DFT results

Compound, Space group, Case, Functional, Result
Zn5Mg2O7, "R3m, no. 160", "biaxial ε∥ = -0.5%, (10-10) plane", DFT (LDA), calculated band-gap energy 0.9 eV
ordered Ge0.2Si0.8, "R3m, no. 160", "biaxial ε∥ = +1%, (10-10) plane", Tersoff (force field), strain energy Es 2.355 meV atom⁻¹; mean biaxial stress (tension positive) 1.825 GPa